Simulation summary

We ran DD-PBE0 on HSE06 geometries on a complex of Sr on the Hf site and Mg on the Hf site in HZO (Pc) (polar orthorhombic phase, Hf and Zr in alternate (001) planes, charge -1, spin 1/2, about C1 symmetry, nucleus: Sr with 7 O at 2.32 to 2.49 Å, part of the defect, 3.2 Å from the atom with the most spin) (remark: this charge is never the stable one; the sign means little, as η is near 1) and found that its electric quadrupole coupling constant of strontium-87 is -60.9 MHz.
We ran r2SCAN on HSE06 geometries on Sr on La's site next to a vacancy of O in hexagonal La2O3 (P-3m1) (charge 0, spin 1/2, on the O site with 6 La at a mean 2.73 Å, about Cs symmetry, nucleus: Sr with 6 O at 2.38 to 2.87 Å, part of the defect, 5.65 Å from the atom with the most spin) and found that its electric quadrupole coupling constant of strontium-87 is 53.6 MHz and its Voronoi atomic spin population ρ is 0.107 electrons.
When Mn on the Ti site in antiferrodistortive strontium titanate (charge 0, spin 3/2, about C1 symmetry, nucleus: Sr with 12 O at 2.67 to 2.88 Å, 3.34 Å from the atom with the most spin, mean of 6 alike) is calculated with PBEsol on HSE06 geometries (remark: some of the distortion may be the host's own; its structure isn't quite that of the measured centre), the electric quadrupole coupling constant of strontium-87 is 2.20 MHz and the Voronoi atomic spin population ρ is 0.003 electrons.